DFT results

Within PBEsol on HSE06 geometries, molybdenum replacing germanium in rutile GeO2 (P4_2/mnm, #136) (charge +1, spin 1/2, about D2h symmetry, nucleus: Ge with 6 O at 1.85 to 1.92 Å, 2.94 Å from the atom with the most spin, mean of 2 alike) (remark: the sign means little, as η is near 1) is found to have a quadrupole coupling eQVzz/h of ⁷³Ge of -15.9 MHz.